DFT results

## NbW4Mo [Amm2]
PET-OMat-S (machine-learned potential) results
E_form: -0.05 eV atom⁻¹

## AlGa2Sb3 [P6_3mc, #186], (10-10) surface, thickness t = 3.7 Å
DFT-PBEsol results
valence band maximum below the vacuum level: 5.04 eV

## VNICl3 [P-1, #2], sheet, 1 monolayer
HLE17 results
valence band maximum below the vacuum level: 8.30 eV

## InZnMg [P-6m2, #187], (11-20) surface, thickness t = 9.3 Å
DFT (LDA) results
remark: doubtful: it includes the strain energy of another functional's geometry
E_surf: 0.79 J m⁻²

## CuYAs2 [I4/mmm, #139]
DFT-HSE06 results
near-Fermi-level density of states (DOS, window half-width ≈ 0.2 eV): 0.151 states/eV per atom

## ordered Hf0.75Zr0.25S1.5Se0.5 [P3m1, #156]
HSE06+D3(BJ) results
calculated largest energy gap near the Fermi level: 1.211 eV
calculated gap between the highest occupied and lowest unoccupied levels: 1.211 eV

## CdNa4As2 [R-3m, #166], (11-20) surface, thickness t = 12.8 Å
DFT-r2SCAN results
E_surf: 0.40 J m⁻²

## Zr2Ge [I4/mmm]
DFT-PBEsol results
lowest Γ-point phonon frequency excluding acoustic modes (imaginary reported as negative): 103.7 cm-1

## AlGeO3 [P-31m, #162]
DFT-r2SCAN results
electron effective mass m*: 0.43 mₑ

## PbSr3NaB3N6 [R-3m, #166]
DFT-PBEsol results
bulk elastic modulus: 80 GPa

## Pt5V4Nb [P4/mmm, #123]
PBEsol+DMFT results
long-time d-shell moment in the paramagnet (maximum over sites): 0.373 μB
maximum short-time (τ = 0) d-shell moment: 1.954 μB

## ordered RhGa0.25Al0.75 [P4/mmm, #123], Au dopant on a Rh site (Au_Rh), 1 of 16 replaced
DFT-HSE06 results
energy of substitution: 3.01 eV

## Ca2ScBiO6 [P21/c], (010) surface, 5.8 Å film
DFT-r2SCAN results
E_surf: 1.29 J m⁻²

## BiZr [P4/nmm, #129], neutral C interstitial (C_i), periodic cell with 32 atoms
AM05 results
near-Fermi-level density of states (DOS, window half-width ≈ 0.4 eV): 0.610 states/eV per atom

## BaAs3 [C2/m, #12]
DFT-r2SCAN results
cell volume per atom: 28.4 Å3/atom

## InZnSr4, (110) film, ca. 8 Å thick, outermost indium exchanged for gallium
HSE12+SOC results
near-Fermi-level density of states (DOS, window half-width ≈ 0.2 eV): 0.691 states/eV per atom

## copper(II) metasilicate (CuSiO3) [Pmma, #51], Cr dopant on a Si site (Cr_Si), 1 of 8 replaced
rVV10 results
remark: not the ground state
total spin moment ms of the cell: 8 μB
maximum spin magnetic moment on a single atom: 1.256 μB

## cubic diindium trioxide, Pt dopant on an In site (Pt_In) (site 1 of 2), 1 of 16 replaced
vdW-DF-cx results
remark: doubtful: it includes the strain energy of another functional's geometry
energy of substitution: 3.12 eV

## ordered GaP0.125As0.5Sb0.375 [Cm, #8], neutral Sb antisite on the Ga site (Sb_Ga) (site 5 of 8), 32-atom supercell, referenced to the pure elements
DFT-HSE06 results
remark: doubtful: it includes the strain energy of another functional's geometry
formation enthalpy: 2.27 eV

## W7Ti [Im-3m, #229], neutral vacancy on the W sublattice (V_W) (next to 2 Ti and 6 W), in the tungsten-rich limit, using a cell of 32 atoms
DFT-r2SCAN results
formation enthalpy: 4.03 eV

## AuAgCu2 [Pmmm], (110) surface, 8.8 Å film
DFT-PBEsol results
work function Φ: 4.91 eV

## In3PAs2 [P2_1, #4], Ge dopant on an In site (Ge_In) (site 2 of 3), 1 of 12 replaced
r²SCAN+D3(BJ)-ATM+SOC results
calculated gap between the highest occupied and lowest unoccupied levels: 0.000 eV

## CuLa4O7 [C2/m, #12], Hf dopant on a La site (Hf_La) (8-fold site), with 12.5% hafnium
DFT-r2SCAN results
near-Fermi-level density of states (DOS, window half-width ≈ 0.4 eV): 0.100 states/eV per atom

## Sr2Ca3IrPd [P-1]
SOGGA11 results
remark: doubtful: it includes the strain energy of another functional's geometry
alloy formation enthalpy from the C2/m parent compounds Sr2Ca3Ir2 and Sr2Ca3Pd2: -11.03 meV per atom

## Al2Mg6Sr [P4/mmm, #123], neutral Sr antisite on the Mg site (Sr_Mg) (site 1 of 3), periodic cell with 72 atoms
DFT-HSE06 results
near-Fermi-level density of states (DOS, window half-width ≈ 0.4 eV): 0.371 states/eV per atom

## ordered In0.5Ga0.5As [P-4m2, #115], neutral In antisite on the Ga site (In_Ga), 32-atom supercell, referenced to the pure elements
DFT-PBEsol results
formation enthalpy: 0.23 eV

## FeLaCa2O6 [R-3, #148], neutral Ca antisite on the La site (Ca_La), periodic cell with 40 atoms
DFT-r2SCAN results
remark: not the ground state
total spin moment ms of the cell: 13 μB
maximum spin magnetic moment on a single atom: 2.533 μB

## NiPt6Co2 [Fmmm, #69], (010) surface, thickness t = 22.5 Å
DFT-r2SCAN results
work function Φ: 5.35 eV

## LaMg4Ca3 [P4/mmm, #123], neutral native Ca interstitial (Ca_i), periodic cell with 32 atoms
DFT-PBEsol results
near-Fermi-level density of states (DOS, window half-width ≈ 0.4 eV): 0.869 states/eV per atom

## PdZrMg [P31m, #157], neutral vacancy on the Mg sublattice (V_Mg), periodic cell with 27 atoms
DFT-PBEsol results
near-Fermi-level density of states (DOS, window half-width ≈ 0.4 eV): 0.787 states/eV per atom

## MgCdZnSe3 [P3m1]
DFT-PBEsol results
electron effective mass m*: 0.10 mₑ

## VFr2Br6 [Fm-3m, #225], In dopant on a vanadium site (In_V), 1 of 4 replaced
DFT-r2SCAN results
remark: doubtful: the cells may be in different spin or electronic states, so their differences needn't come from the stated change
near-Fermi-level density of states (DOS, window half-width ≈ 0.4 eV): 0.515 states/eV per atom
degree of spin polarisation around EF: 34.10 %